At the GGA-PBEsol level, rhombohedral KLaSSe (R3m) shows a B_0 of 37 GPa.
At the r2SCAN meta-GGA level, a (1 0 1)-oriented surface of tetragonal CuAl5 (P4/mmm) (thickness t = 10.9 Å) shows a vacuum work function of 4.21 eV.
At the HSE06 hybrid DFT level, CdZn2Se2Te (P3m1) shows a ΔH_f of -0.74 eV per atom.
At the PET-OMat-S (machine-learned potential) level, iron-site ruthenium (Ru_Fe) in tetragonal MnFeSi2 (P4/mmm) (1 of 8 replaced) shows a ΔE_sub of -0.03 eV.
At the GGA-PBEsol level, beta-quartz germania shows an ω_max(Γ) of the simulation cell of 1005 cm⁻¹.
According to MACE-MPA-0 (machine-learned potential), Al3GaTi2O10 (Cm) has a VRH shear modulus G of 81.32 GPa, a polycrystalline Young's modulus (Hill) of 210.0 GPa, an ω_max(Γ) of the simulation cell of 844.4 cm⁻¹, a ΔH_mix relative to Al2TiO5 (Cmcm) and Ga2TiO5 (Cmcm) of 4.313 meV/atom, a VRH Poisson's ratio of 0.291 and an aggregate compressional wave velocity V_P of 8.387 km/s.
According to r2SCAN meta-GGA, the (110) surface of TiRu2Al (P4/mmm) (4.3 Å film) has a surface energy of 2.61 J m⁻².
At the r2SCAN meta-GGA level, the (110) surface of CaAuZn3 (Cmcm) (15.3 Å film) shows a mean nearest-neighbor separation of 2.645 Å, a film thickness t from the outermost nuclear positions of 13.50 Å and a minimum interatomic distance of 2.513 Å.
According to rVV10, a two-dimensional crystal of monoclinic NbS2Br2 (C2/m) (3-layer slab) has an ionisation energy of 5.64 eV.
According to r2SCAN+D3(BJ), the neutral molybdenum vacancy (V_Mo) (site 1 of 4) in rhombohedral Mo2S3Se (R3m) (supercell of 36 atoms) has a mean radial shift ⟨Δr⟩ of the defect's first neighbours (negative if inward) of 0.019 Å and a largest displacement of a host atom of 0.350 Å.
According to r2SCAN+D3(BJ)-ATM, carbon-site oxygen (O_C) in trigonal AlNbCN (P3m1) (1 of 9 replaced) has a D(E) averaged from about 0.4 eV below to about 0.4 eV above E_F of 0.383 states/eV per atom.
At the rVV10 level, selenium-site antimony (Sb_Se) (site 4 of 7) in triclinic Hf2Zr3Se7Te3 (P1) (1 of 14 replaced) shows a D(E) averaged from about 0.4 eV below to about 0.4 eV above E_F of 0.270 states/eV per atom.